Ga-substituted cubic ZnS (F-43m) ([Ga] = 1.6×10²¹ cm⁻³, 6.25% of Zn sites), neutral dopants in a periodic supercell, undoped r2SCAN lattice parameters, without SOC by HSE06 on r2SCAN geometries (remark: not checked against measurements) => calculated ε̄_s(maj) − E_V of the in-gap Ga s level, majority spin 2.87 eV, calculated minimum energy of the majority-spin Ga s impurity band in the band gap, measured from the valence-band edge 2.77 eV, calculated E_top of the majority-spin Ga s gap level − E_VBM 2.90 eV, percent occupancy of the majority-spin Ga s level in the forbidden gap 100 %, majority-spin Ga s gap-level weight on Ga 40 %